Relaxed structures from a DFT study of an ordered monolayer of the carboxylic acid C3H6O2 (R-COOH → RCOO* + H*, R = ethyl, H* on a surface anion) on bare rutile TiO2(110)

They can include metastable forms, forms that only their symmetry keeps from distorting, and reference structures, such as a clean host or a free molecule. Many lattices were held, and may come from another functional. Learned potentials proposed many of the starting structures, and made any amorphous part.

A slab (6 C, 16 H, 30 O and 12 Ti atoms), relaxed in rev-vdW-DF2 with the first 18 atoms held:
64
Lattice="-6.2106 3.4867 0 -4.7614 -3.4867 0 0 0 36" pbc="T T F"
H -10.278 0.504 1
H -7.898 2.247 1
H -7.152 -0.232 1.433
H -4.771 1.511 1.433
O -8.488 1.582 1.391
O -6.107 3.325 1.391
O -6.676 -0.872 2.001
O -4.296 0.872 2.001
Ti -2.381 -1.743 3.27
O -4.321 -1.591 3.27
O -9.032 -0.152 3.27
Ti -5.486 0 3.27
Ti 0 0 3.27
O -1.94 0.152 3.27
O -6.651 1.591 3.27
Ti -3.105 1.743 3.27
O -6.676 -0.872 4.538
O -4.296 0.872 4.538
O -8.565 1.734 5.307
O -6.188 3.472 5.307
O -4.722 -1.036 6.546
O -2.337 0.708 6.545
Ti -9.753 0.868 6.533
Ti -6.659 -0.887 6.556
O -8.595 -0.732 6.555
Ti -4.272 0.862 6.642
O -6.221 1.009 6.562
Ti -7.369 2.602 6.56
O -10.947 -0.005 7.861
O -8.579 1.732 7.864
O -6.667 -0.9 8.539
O -4.273 0.863 8.552
Ti -2.379 -1.726 9.808
Ti -10.928 -0.02 9.793
Ti -5.518 -0.007 9.802
O -1.928 0.153 9.79
O -6.622 1.57 9.767
Ti -7.795 -1.736 9.935
O -4.289 -1.614 9.904
O -9.016 -0.152 9.919
O -6.637 -0.872 11.086
O -4.288 0.845 11.134
O -8.278 1.941 11.843
O -6.455 3.284 11.816
H -4.333 0.553 12.102
C -7.37 2.631 12.425
H -6.577 -0.797 12.619
O -4.547 0.118 13.64
O -6.621 -0.819 13.652
C -1.192 -0.779 13.933
H -4.363 -2.793 14.157
C -5.532 -0.346 14.235
H -2.029 -0.095 14.169
H -7.712 1.716 14.305
H -5.261 2.513 14.332
C -6.095 3.195 14.557
C -5.606 -0.392 15.745
H -6.196 3.273 15.652
H -5.995 -1.383 16.034
H -6.39 0.33 16.04
H -3.904 0.909 16.118
H -3.518 -0.824 16.176
C -4.283 -0.075 16.432
H -4.409 -0.07 17.525

A slab (6 C, 16 H, 30 O and 12 Ti atoms), relaxed in rev-vdW-DF2 with the first 18 atoms held:
64
Lattice="4.7614 3.4867 0 -3.8299 5.23 0 0 0 36" pbc="T T F"
H -3.136 5.734 1
H -0.756 7.477 1
H -0.01 4.998 1.433
H 2.371 6.741 1.433
O -1.346 6.812 1.391
O 1.035 8.555 1.391
O -1.915 2.615 2.001
O 0.466 4.358 2.001
Ti 0 0 3.27
Ti 2.381 1.743 3.27
O 0.441 1.895 3.27
Ti -0.725 3.487 3.27
O 2.821 3.639 3.27
O -1.89 5.078 3.27
Ti 1.656 5.23 3.27
O 0.491 6.821 3.27
O -1.915 2.615 4.538
O 0.466 4.358 4.538
O -3.812 5.216 5.308
O -1.42 6.969 5.308
O 0.037 2.453 6.537
Ti -2.615 6.095 6.536
Ti -1.899 2.607 6.554
O 2.425 4.202 6.555
Ti 0.483 4.346 6.643
O -1.458 4.501 6.553
O 0.924 6.245 6.573
Ti -0.235 7.838 6.561
O -3.802 5.236 7.865
O -1.444 6.966 7.864
O -1.877 2.615 8.541
O 0.472 4.317 8.556
Ti -0.733 3.441 9.847
O 2.837 3.641 9.783
Ti -3.796 5.214 9.802
O 0.522 6.8 9.762
Ti -1.415 6.972 9.807
O 0.476 1.876 9.938
O -1.868 5.082 9.922
Ti 1.716 5.241 9.895
O -1.902 2.604 11.084
O 0.484 4.364 11.149
O -1.123 7.167 11.838
O 0.711 8.493 11.829
H 0.138 4.468 12.091
C -0.197 7.82 12.431
H -1.765 2.626 12.603
O -1.776 2.567 13.635
O -0.469 4.43 13.627
C -0.153 7.775 13.939
H 1.656 1.796 14.217
C -1.105 3.547 14.22
H 0.335 6.816 14.194
H 4.332 3.363 14.279
H 1.8 3.573 14.315
C 2.29 2.623 14.575
H 2.367 2.564 15.672
C -1.174 3.467 15.73
H -0.715 2.5 16.01
H -2.238 3.375 16.008
H 0.554 4.719 16.147
H -0.997 5.579 16.209
C -0.5 4.629 16.447
H -0.54 4.482 17.537

A slab (6 C, 16 H, 30 O and 12 Ti atoms), relaxed in rev-vdW-DF2 with the first 18 atoms held:
64
Lattice="4.7614 3.4867 0 -3.8299 5.23 0 0 0 36" pbc="T T F"
H -3.136 5.734 1
H -0.756 7.477 1
H -0.01 4.998 1.433
H 2.371 6.741 1.433
O -1.346 6.812 1.391
O 1.035 8.555 1.391
O -1.915 2.615 2.001
O 0.466 4.358 2.001
Ti 0 0 3.27
Ti 2.381 1.743 3.27
O 0.441 1.895 3.27
Ti -0.725 3.487 3.27
O 2.821 3.639 3.27
O -1.89 5.078 3.27
Ti 1.656 5.23 3.27
O 0.491 6.821 3.27
O -1.915 2.615 4.538
O 0.466 4.358 4.538
O -3.803 5.222 5.318
O -1.428 6.963 5.321
Ti -1.907 2.611 6.55
O 2.436 4.204 6.537
Ti -2.613 6.092 6.549
O 0.026 2.439 6.55
O -1.452 4.508 6.566
O 0.91 6.238 6.554
Ti -0.222 7.844 6.554
Ti 0.493 4.336 6.659
O 2.38 1.78 7.882
O -3.792 5.189 7.889
O 0.517 4.303 8.542
O 2.814 6.098 8.521
Ti 2.395 1.773 9.78
O 0.425 1.857 9.845
Ti -0.757 3.397 9.81
O -1.826 5.097 9.846
Ti -3.746 5.179 9.84
O 2.879 3.655 9.907
Ti 1.704 5.229 9.931
O 0.465 6.782 9.877
O -1.899 2.607 11.043
O 0.427 4.352 11.164
O 2.18 1.967 11.846
H -0.211 4.731 11.839
O -3.593 5.022 11.898
H 3.622 3.603 12.568
C 1.954 2.705 12.828
C -2.778 4.444 12.777
O -1.574 4.715 12.9
H -0.124 2.501 13.102
O 2.781 3.671 13.167
H 0.367 6.613 13.362
C 0.782 2.469 13.733
H 2.013 6.039 13.696
C 1.357 6.924 13.726
H 0.885 1.42 14.059
H 0.46 4.429 14.624
C 0.661 3.396 14.936
C 1.277 7.46 15.163
H 0.585 8.314 15.236
H 1.576 3.384 15.548
H -2.492 4.296 15.511
H -0.179 3.07 15.567
H 0.913 6.675 15.844

A slab (6 C, 18 H, 43 O and 18 Ti atoms), relaxed in rev-vdW-DF2 with the first 27 atoms held:
85
Lattice="-8.5913 1.7433 0 1.4492 -6.9734 0 0 0 36" pbc="T T F"
H -6.449 -4.726 1
H -4.068 -2.983 1
H -1.687 -1.239 1
H -3.322 -5.462 1.433
H -0.941 -3.719 1.433
O -4.658 -3.648 1.391
O -2.277 -1.905 1.391
H -7.152 -0.232 1.433
O -8.488 1.582 1.391
O -0.466 -4.358 2.001
O -6.676 -0.872 2.001
O -4.296 0.872 2.001
O -5.202 -5.382 3.27
Ti -1.656 -5.23 3.27
O -2.821 -3.639 3.27
Ti -4.761 -3.487 3.27
Ti 0.725 -3.487 3.27
O -6.701 -3.335 3.27
O -0.441 -1.895 3.27
Ti -2.381 -1.743 3.27
O -4.321 -1.591 3.27
Ti -5.486 0 3.27
Ti 0 0 3.27
O -1.94 0.152 3.27
O -0.466 -4.358 4.538
O -6.676 -0.872 4.538
O -4.296 0.872 4.538
O -7.125 -5.231 5.313
O -4.741 -3.489 5.314
O -2.372 -1.75 5.313
Ti -5.928 -4.336 6.516
O -0.014 -2.46 6.539
Ti -1.185 -0.891 6.513
O -6.227 1.019 6.547
O -0.89 -6.26 6.558
Ti -0.457 -4.368 6.639
O -2.397 -4.21 6.554
O -7.099 -2.774 6.553
Ti -3.548 -2.625 6.59
O -4.727 -1.034 6.559
Ti -6.667 -0.862 6.588
Ti -4.286 0.861 6.614
O -4.746 -3.507 7.873
O -2.358 -1.745 7.869
O -8.572 1.73 7.885
O -2.852 -6.095 8.535
O -0.448 -4.331 8.539
O -6.699 -0.856 8.537
Ti 1.445 -6.953 9.738
O -2.791 -3.635 9.81
Ti -4.76 -3.488 9.818
Ti -7.829 -1.684 9.822
Ti -2.389 -1.725 9.815
O -4.331 -1.585 9.787
Ti -1.739 -5.251 9.885
O -6.684 -3.322 9.889
O -1.938 0.15 9.873
O -5.22 -5.359 9.952
O -0.456 -1.884 9.966
Ti -5.466 0 9.989
O -2.831 -6.098 11.091
O -6.698 -0.857 11.106
O -0.42 -4.411 11.161
H 0.074 -5.076 11.694
O 1.282 -6.752 11.928
O -4.487 -3.27 11.852
O -2.673 -1.905 11.855
H -7.348 -0.097 12.203
C -3.604 -2.557 12.443
C -8.446 1.398 12.997
O -7.717 0.318 13.097
H -0.659 -5.728 13.703
H 0.796 -4.697 13.774
H -4.248 -0.295 13.808
C -3.714 -2.413 13.94
H -5.645 -1.389 13.876
C 1.146 -6.776 14.333
C 0.27 -5.533 14.26
C -4.631 -1.221 14.267
H -4.126 -3.345 14.356
H -2.705 -2.253 14.352
H -6.528 -4.847 14.92
H -0.817 -0.63 14.852
H -0.008 -5.206 15.273
H -4.697 -1.074 15.355

A slab (6 C, 18 H, 43 O and 18 Ti atoms), relaxed in rev-vdW-DF2 with the first 27 atoms held:
85
Lattice="7.142 5.2301 0 -3.8299 5.23 0 0 0 36" pbc="T T F"
H -3.136 5.734 1
H -0.756 7.477 1
H 1.625 9.221 1
H -0.01 4.998 1.433
H 2.371 6.741 1.433
O -1.346 6.812 1.391
H 4.751 8.485 1.433
O 1.035 8.555 1.391
O 3.415 10.299 1.391
O -1.915 2.615 2.001
O 0.466 4.358 2.001
O 2.846 6.102 2.001
Ti 0 0 3.27
Ti 2.381 1.743 3.27
O 0.441 1.895 3.27
Ti -0.725 3.487 3.27
Ti 4.761 3.487 3.27
O 2.821 3.639 3.27
O -1.89 5.078 3.27
Ti 1.656 5.23 3.27
O 5.202 5.382 3.27
O 0.491 6.821 3.27
Ti 4.037 6.973 3.27
O 2.871 8.565 3.27
O -1.915 2.615 4.538
O 0.466 4.358 4.538
O 2.846 6.102 4.538
O -3.824 5.226 5.317
O -1.435 6.975 5.313
O 0.953 8.724 5.315
O -1.468 4.512 6.543
Ti -2.637 6.098 6.522
O 0.915 6.258 6.545
Ti -0.229 7.863 6.511
O 0.038 2.459 6.56
Ti -1.905 2.616 6.585
O 2.417 4.202 6.559
O 4.799 5.947 6.569
Ti 2.852 6.099 6.595
O 3.295 7.997 6.555
Ti 2.146 9.594 6.593
Ti 0.47 4.366 6.673
O -3.796 5.228 7.873
O -1.43 6.964 7.887
O 0.934 8.698 7.873
O -1.908 2.652 8.53
O 2.822 6.106 8.534
O 0.451 4.394 8.56
Ti 2.376 1.768 9.743
Ti -0.818 3.445 9.845
Ti 4.768 3.508 9.807
Ti 7.133 5.24 9.826
O 5.206 5.395 9.778
O 2.875 8.576 9.798
O 0.437 1.904 9.882
O 2.825 3.65 9.902
Ti 1.736 5.32 9.868
O -1.877 5.116 9.995
O 0.466 6.831 9.986
Ti 4.038 6.992 10.004
O -1.898 2.62 11.09
O 2.852 6.108 11.095
O 0.503 4.324 11.223
H 1.008 3.618 11.698
O 5.03 3.716 11.842
O 6.857 5.059 11.863
O 2.135 1.994 11.961
H -0.284 5.154 12.242
C 5.935 4.382 12.444
C -1.527 6.553 13.003
O -0.759 5.499 13.102
H -0.164 2.601 13.472
H 1.107 3.76 13.946
C 5.933 4.375 13.957
C 0.62 2.812 14.216
H 3.824 3.956 14.248
C 1.627 1.676 14.304
H 5.897 5.431 14.278
H 1.032 7.741 14.262
H 3.091 9.223 14.27
C 4.8 3.565 14.573
H -2.669 5.975 14.666
H 2.43 1.9 15.027
H 0.131 2.965 15.19
H 4.847 3.609 15.672

A slab (6 C, 18 H, 43 O and 18 Ti atoms), relaxed in rev-vdW-DF2 with the first 27 atoms held:
85
Lattice="7.142 5.2301 0 -3.8299 5.23 0 0 0 36" pbc="T T F"
H -3.136 5.734 1
H -0.756 7.477 1
H 1.625 9.221 1
H -0.01 4.998 1.433
H 2.371 6.741 1.433
O -1.346 6.812 1.391
H 4.751 8.485 1.433
O 1.035 8.555 1.391
O 3.415 10.299 1.391
O -1.915 2.615 2.001
O 0.466 4.358 2.001
O 2.846 6.102 2.001
Ti 0 0 3.27
Ti 2.381 1.743 3.27
O 0.441 1.895 3.27
Ti -0.725 3.487 3.27
Ti 4.761 3.487 3.27
O 2.821 3.639 3.27
O -1.89 5.078 3.27
Ti 1.656 5.23 3.27
O 5.202 5.382 3.27
O 0.491 6.821 3.27
Ti 4.037 6.973 3.27
O 2.871 8.565 3.27
O -1.915 2.615 4.538
O 0.466 4.358 4.538
O 2.846 6.102 4.538
O -1.428 6.963 5.301
O 0.972 8.721 5.314
O 3.312 10.434 5.318
O 0.051 2.453 6.538
O 2.421 4.192 6.546
Ti -2.651 6.07 6.474
Ti -0.203 7.863 6.467
Ti 0.483 4.349 6.593
O -1.457 4.509 6.554
O 4.8 5.936 6.573
Ti 2.859 6.093 6.636
O 0.915 6.246 6.554
O 3.299 7.991 6.588
Ti -1.898 2.606 6.659
Ti 2.147 9.587 6.655
O -1.435 6.961 7.85
O -3.792 5.244 7.879
O 0.923 8.691 7.871
O 0.486 4.342 8.544
O -1.859 2.616 8.553
O 2.839 6.08 8.557
Ti -1.431 6.939 9.633
Ti -0.631 3.5 9.85
O 5.213 5.381 9.776
O 2.893 8.557 9.797
Ti 0.94 8.684 9.834
Ti 4.01 6.923 9.916
Ti 3.312 10.44 9.863
O 0.488 1.873 9.973
O 2.83 3.582 9.961
O -1.882 5.086 9.972
Ti 1.707 5.213 10.014
O 0.478 6.811 9.955
O 0.464 4.343 11.105
O 2.894 6.108 11.108
O -1.904 2.63 11.16
O 4.995 3.677 11.818
O 6.788 5.05 11.881
H -1.993 3.106 12.034
H -0.256 5.257 12.119
C 5.844 4.395 12.451
O -0.714 5.96 12.707
H 0.563 2.35 13.076
H 2.172 2.996 13.46
O -1.881 4.187 13.503
C -1.59 5.39 13.534
H 4.019 5.929 13.795
C 1.292 2.492 13.887
C 5.67 4.502 13.939
H 5.615 6.696 13.986
C 4.997 5.841 14.294
H 1.216 8.887 14.265
H 2.832 9.645 14.408
C -2.155 6.381 14.525
H 0.836 3.156 14.637
H 0.823 0.683 15.035
H -1.371 6.538 15.289
H 4.839 5.905 15.381

A slab (6 C, 18 H, 43 O and 18 Ti atoms), relaxed in rev-vdW-DF2 with the first 27 atoms held:
85
Lattice="-8.5913 1.7433 0 1.4492 -6.9734 0 0 0 36" pbc="T T F"
H -6.449 -4.726 1
H -4.068 -2.983 1
H -1.687 -1.239 1
H -3.322 -5.462 1.433
H -0.941 -3.719 1.433
O -4.658 -3.648 1.391
O -2.277 -1.905 1.391
H -7.152 -0.232 1.433
O -8.488 1.582 1.391
O -0.466 -4.358 2.001
O -6.676 -0.872 2.001
O -4.296 0.872 2.001
O -5.202 -5.382 3.27
Ti -1.656 -5.23 3.27
O -2.821 -3.639 3.27
Ti -4.761 -3.487 3.27
Ti 0.725 -3.487 3.27
O -6.701 -3.335 3.27
O -0.441 -1.895 3.27
Ti -2.381 -1.743 3.27
O -4.321 -1.591 3.27
Ti -5.486 0 3.27
Ti 0 0 3.27
O -1.94 0.152 3.27
O -0.466 -4.358 4.538
O -6.676 -0.872 4.538
O -4.296 0.872 4.538
O -4.737 -3.493 5.314
O -2.368 -1.752 5.316
O -8.572 1.739 5.315
Ti -5.924 -4.337 6.518
O -7.097 -2.776 6.547
O -0.012 -2.462 6.545
Ti -1.176 -0.892 6.518
O -0.889 -6.261 6.553
Ti -0.449 -4.371 6.636
O -2.395 -4.212 6.56
Ti -3.539 -2.624 6.585
O -4.725 -1.036 6.554
Ti -6.66 -0.863 6.594
Ti -4.281 0.859 6.612
O -6.225 1.017 6.555
O -4.75 -3.503 7.872
O -2.358 -1.742 7.869
O -8.574 1.734 7.888
O -0.435 -4.344 8.538
O -6.689 -0.87 8.54
O -4.294 0.866 8.536
Ti -7.137 -5.219 9.745
O -2.785 -3.639 9.784
Ti -4.758 -3.49 9.809
Ti -7.822 -1.689 9.825
Ti -2.389 -1.718 9.814
O -4.326 -1.588 9.804
O -5.213 -5.367 9.934
Ti -1.738 -5.247 9.868
O -6.677 -3.332 9.913
O -1.935 0.142 9.879
O -0.449 -1.892 9.953
Ti -5.46 -0.001 10.005
O -2.825 -6.088 11.093
O -6.697 -0.858 11.112
O -0.422 -4.41 11.16
H 0.065 -5.084 11.688
O -4.426 -3.337 11.833
O 1.262 -6.816 11.934
O -2.621 -1.966 11.857
H -7.435 -0.189 12.219
C -3.473 -2.733 12.428
C -0.075 -0.532 12.974
O -7.937 0.132 13.085
H -1.137 -6.307 13.337
H 0.058 -5.069 13.822
C -3.319 -2.949 13.917
H -4.128 -4.967 13.995
C -0.39 -6.036 14.101
H -2.261 -3.22 14.082
H -5.311 -3.687 14.346
C -0.78 -0.149 14.252
H -3.464 -1.967 14.404
C -4.266 -3.995 14.493
H -1.206 -1.077 14.662
H -7.136 -5.077 14.967
H -0.916 -5.89 15.057
H -4.089 -4.124 15.572

A slab (3 C, 10 H, 28 O and 12 Ti atoms), relaxed in rev-vdW-DF2 with the first 18 atoms held:
53
Lattice="4.7614 3.4867 0 -3.8299 5.23 0 0 0 36" pbc="T T F"
H -3.136 5.734 1
H -0.756 7.477 1
H -0.01 4.998 1.433
H 2.371 6.741 1.433
O -1.346 6.812 1.391
O 1.035 8.555 1.391
O -1.915 2.615 2.001
O 0.466 4.358 2.001
Ti 0 0 3.27
Ti 2.381 1.743 3.27
O 0.441 1.895 3.27
Ti -0.725 3.487 3.27
O 2.821 3.639 3.27
O -1.89 5.078 3.27
Ti 1.656 5.23 3.27
O 0.491 6.821 3.27
O -1.915 2.615 4.538
O 0.466 4.358 4.538
O -3.819 5.219 5.316
O -1.427 6.975 5.315
O 0.044 2.46 6.549
Ti 0.475 4.35 6.545
O -1.459 4.508 6.544
Ti -2.617 6.098 6.536
O 2.413 4.195 6.574
O 0.915 6.246 6.571
Ti -0.237 7.843 6.557
Ti -1.9 2.612 6.682
O -3.806 5.239 7.873
O -1.439 6.944 7.88
O 0.437 4.344 8.544
O -1.89 2.646 8.556
Ti 2.356 1.767 9.801
Ti 4.75 3.478 9.797
O 2.808 3.644 9.753
Ti 1.594 5.206 9.835
O 0.526 6.828 9.819
Ti -0.681 3.56 9.948
O 0.455 1.886 9.951
O -1.909 5.074 9.974
O 0.503 4.372 11.073
O 2.877 6.032 11.198
H 3.348 5.385 11.766
O -1.163 7.161 11.829
O 4.391 3.4 11.861
C 3.551 2.615 12.438
C -0.204 7.738 13.943
H -0.936 5.7 14.129
H 0.852 7.527 14.188
H 1.636 1.704 14.306
H 3.428 3.517 14.348
C -1.146 6.698 14.54
H -1.031 6.66 15.634

A slab (3 C, 10 H, 28 O and 12 Ti atoms), relaxed in rev-vdW-DF2 with the first 18 atoms held:
53
Lattice="-6.2106 3.4867 0 -4.7614 -3.4867 0 0 0 36" pbc="T T F"
H -10.278 0.504 1
H -7.898 2.247 1
H -7.152 -0.232 1.433
H -4.771 1.511 1.433
O -8.488 1.582 1.391
O -6.107 3.325 1.391
O -6.676 -0.872 2.001
O -4.296 0.872 2.001
Ti -2.381 -1.743 3.27
O -4.321 -1.591 3.27
O -9.032 -0.152 3.27
Ti -5.486 0 3.27
Ti 0 0 3.27
O -1.94 0.152 3.27
O -6.651 1.591 3.27
Ti -3.105 1.743 3.27
O -6.676 -0.872 4.538
O -4.296 0.872 4.538
O -10.952 -0.002 5.315
O -8.579 1.741 5.315
Ti -6.662 -0.877 6.543
O -6.229 1.015 6.549
Ti -7.38 2.615 6.538
O -4.725 -1.032 6.567
O -8.599 -0.716 6.552
O -2.34 0.716 6.562
Ti -9.76 0.87 6.555
Ti -4.286 0.872 6.681
O -8.565 1.737 7.879
O -6.197 3.469 7.877
O -6.68 -0.861 8.54
O -4.304 0.908 8.554
Ti -2.411 -1.71 9.797
O -4.326 -1.566 9.753
Ti -6.213 3.479 9.802
Ti -7.827 -1.663 9.891
O -9.025 -0.154 9.857
Ti -5.545 -0.03 9.887
O -1.935 0.144 9.92
O -6.647 1.614 9.959
O -6.654 -0.881 11.071
O -4.248 0.825 11.196
O -4.519 -3.24 11.836
H -3.75 0.204 11.768
O -2.767 -1.801 11.862
C -3.649 -2.536 12.443
C -3.65 -2.548 13.954
H -5.956 2.449 14.246
H -3.805 -1.504 14.282
H -0.937 0.272 14.26
H -8.832 0.685 14.266
C -10.89 -0.001 14.571
H -10.836 0.037 15.669

A slab (3 C, 10 H, 28 O and 12 Ti atoms), relaxed in rev-vdW-DF2 with the first 18 atoms held:
53
Lattice="4.7614 3.4867 0 -3.8299 5.23 0 0 0 36" pbc="T T F"
H -3.136 5.734 1
H -0.756 7.477 1
H -0.01 4.998 1.433
H 2.371 6.741 1.433
O -1.346 6.812 1.391
O 1.035 8.555 1.391
O -1.915 2.615 2.001
O 0.466 4.358 2.001
Ti 0 0 3.27
Ti 2.381 1.743 3.27
O 0.441 1.895 3.27
Ti -0.725 3.487 3.27
O 2.821 3.639 3.27
O -1.89 5.078 3.27
Ti 1.656 5.23 3.27
O 0.491 6.821 3.27
O -1.915 2.615 4.538
O 0.466 4.358 4.538
O -3.819 5.221 5.313
O -1.422 6.971 5.314
O 0.035 2.451 6.546
Ti -1.897 2.61 6.544
O -1.465 4.502 6.544
Ti -2.614 6.098 6.534
O 2.426 4.202 6.572
O 0.924 6.251 6.571
Ti -0.231 7.844 6.556
Ti 0.477 4.35 6.68
O -3.791 5.223 7.88
O -1.449 6.962 7.868
O -1.878 2.641 8.541
O 0.44 4.348 8.554
Ti -0.006 0.039 9.81
O 2.832 3.658 9.752
Ti 1.708 5.286 9.833
O 0.49 6.798 9.813
Ti -1.424 6.981 9.783
Ti -0.796 3.469 9.942
O 0.462 1.887 9.951
O -1.868 5.1 9.968
O 2.834 6.074 11.069
O 0.532 4.317 11.196
O 2.597 2.061 11.846
H 1.006 3.674 11.765
O 0.679 8.506 11.837
C -0.239 7.85 12.434
C -0.138 7.726 13.937
H -1.223 5.854 14.15
H 0.87 7.322 14.14
H 3.703 3.523 14.344
H 1.604 2.063 14.391
C -1.227 6.87 14.573
H -1.073 6.8 15.66
